First-principles data

amorphous SiO2 with 4.1 OH per nm², band of the C-H stretch of CH3 bonded to N (the lower in wavenumber of 2 such; 2 modes per cell) at the reacting site after the step O-H* + SiMe2(NMe2)2 → O-SiMe(NMe2)2* + CH4, 1.5 nm² cell
functional: rev-vdW-DF2
remark: not checked against measurements; one small patch, and a learned potential made the glass; the product may have lower forms
infrared intensity I_⊥ (per cell, field perpendicular to the surface plane): 8.3 km/mol